First-principles data

When chalcopyrite-type zinc germanium diphosphide is calculated with derived from AMSET without the carriers' screening of phonons (r2SCAN's bands fitted to HSE06's, with spin-orbit coupling), and from the phonons' Boltzmann equation (r2SCAN), the peak n-type ZT at 600 K with the lattice thermal conductivity scaled from 300 K is 0.188. When orthorhombic Y2Ge [No. 62] is calculated with r2SCAN+rVV10, the heat of formation is -0.8 eV/atom. When rhombohedral Cs10Mo6N15 [No. 167] is calculated with r2SCAN, the net magnetization is 0.0 Bohr magnetons per atom. We ran HSE06 on monoclinic Na2PO3 [No. 12] and found that its calculated minimum direct band gap is 6.43 eV, its crystallographic density Dx is 2.55 g/cm^3 and its energy relative to the most stable decomposition products is 37 meV/atom. We ran r2SCAN+U on trigonal Li2MnTi3O8 [No. 159] and found that its bulk modulus B0 is 125 GPa. When tetragonal ScTaGe [No. 139] is calculated with r2SCAN, the bulk modulus B0 is 125 GPa. When orthorhombic Ag3AsSe4 [No. 31] is calculated with r2SCAN+rVV10, the crystallographic density Dx is 6.03 g/cm^3, the energy relative to the most stable decomposition products is 39 meV/atom and the cohesive energy is 3.01 eV/atom. When MgAuF5 [C2/c] is calculated with r2SCAN, the crystallographic density Dx is 5.43 g/cm^3, the energy relative to the most stable decomposition products is 20 meV/atom and the cohesive energy is 3.67 eV/atom. When orthorhombic Ti2TaSn [No. 63] is calculated with r2SCAN, the bulk modulus B0 is 144 GPa. When orthorhombic Sc4C2As [No. 63] (wavelength: 633, thickness: 10) is calculated with PBEsol, the plasma energy (minimum over polarisation directions) is 1.31 eV, the plasma frequency anisotropy ωp,mid/ωp,max along the principal axes is 0.91, the optical reflectance for 633 nm light is 42 %, the plasmonic quality factor −ε1/ε2 at 633 nm is 0.00, the lightness L* is 71 and the a* is -1. We ran HSE06 on trigonal MgW3O9 [No. 164] and found that its calculated band gap is 0.0 eV. When orthorhombic Ag2ZnIn2S5 [No. 20] (temperature: 900, bands: hse06, carriers: holes, doping: 19) is calculated with AMSET without the carriers' screening of phonons (r2SCAN's bands fitted to HSE06's, with spin-orbit coupling), the hole mobility at 900 K (AMSET) is 2 cm2/V·s, the hole drift mobility along the second-best axis at T = 900 K from AMSET is 3 cm2/V·s, the relative contribution of polar optical phonons to hole scattering in the pure crystal at 900 K is 90 %, the polar optical phonon scattering rate of holes in the pure crystal at 900 K is 344.3 per ps, the hole drift mobility μ computed using AMSET at a carrier density of 10¹⁹ cm⁻³ and 900 K is 2 cm2/V·s and the σ (p = 10¹⁹ cm⁻³, 900 K, AMSET) is 3 S/cm. We ran Boltzmann equation in the hybrid HSE06 on rhombohedral Ga3O3N [No. 166] (temperature: 300) and found that its orientationally averaged κph at room temperature from the BTE with HSE06 force constants is 14.35 W/mK, its lowest directional lattice thermal conductivity at room temperature from the Boltzmann transport equation with HSE06 is 14.28 W/mK, its highest-to-lowest directional ratio of lattice thermal conductivity κl at room temperature obtained by solving the BTE with HSE06 is 1.01, its avg. phonon linewidth/frequency (300 K, BTE, HSE06) is 2.07 % and its κC/(κP + κC) at room temperature (phonon BTE, HSE06) is 3.57 %. When triclinic BaGa2SiSe6 [No. 1] (wavelength: 2090) is calculated with at 2090 nm, r2SCAN carried to HSE06's gap by Miller's rule, the highest phase-matchable effective SHG coefficient at 2090 nm is 19.57 pm/V, the phase-matched second-harmonic figure of merit d_eff²/n³ at a fundamental wavelength of 2090 nm is 27.82 pm²/V², the d_powder(2090 nm) is 17.22 pm/V and the d_max at 2090 nm for E(2ω) ∥ E(ω) is 26.11 pm/V. We ran r2SCAN on the orthorhombic La3ZnO(130) surface [No. 63] and found that its γ_surf is 0.8 J/m². When monoclinic lithium hexatitanate [No. 12] is calculated with TASK, the calculated energy difference ΔEg between the smallest direct and fundamental band gaps in TASK is 0.02 eV. We ran r2SCAN on rhombohedral ZnInAsS [No. 160] and found that its average volume per atom is 24 Å3/atom. When orthorhombic LiCoSbO4 [No. 74] is calculated with r2SCAN+U+rVV10, the calculated band gap is 2.0 eV. We ran r2SCANh, of the electrons alone, at long wavelengths on delafossite silver indium oxide [No. 166] and found that its birefringence is 0.070 and its RI is 2.177. When Sc2GeTe4 [R-3m] is calculated with G₀W₀@r2SCAN, before the exciton, the calculated G₀W₀ quasiparticle gap (excitonic effects neglected) is 1.37 eV. When Bi3InTa4O16 [P1] is calculated with HSE06, the net magnetization is 0.0 Bohr magnetons per atom. We ran r2SCAN+rVV10 on NdYI3 [C2/m] and found that its crystallographic density Dx is 5.37 g/cm^3 and its energy relative to the most stable decomposition products is 53 meV/atom. We ran r2SCAN, for the best-conducting or the mean polarisation on orthorhombic LuFeC2 [No. 38] (remark: above a zero of ε1 at 1.13 eV that is too damped to count) and found that its lowest plasmon resonance energy (max-conductivity or avg. polarization) is 17.97 eV. We ran r2SCAN0 on monoclinic BaZnGaF7 [No. 14] and found that its heat of formation is -3.4 eV/atom.